freestanding (011)-oriented HfO2 thin film 8 cation layers thick, cut from the ferroelectric orthorhombic Pca2_1 phase, bulk P along [001], 3 surface oxygen per face per 37 Å² cell replaced, each by 2 fluorine atoms by r²SCAN+rVV10 (remark: not checked against measurements) → effective coordination number in cation layer 7 (counted from the polarization's positive face) 7.3, effective coordination number in cation layer 8 (counted from the polarization's positive face) 5.8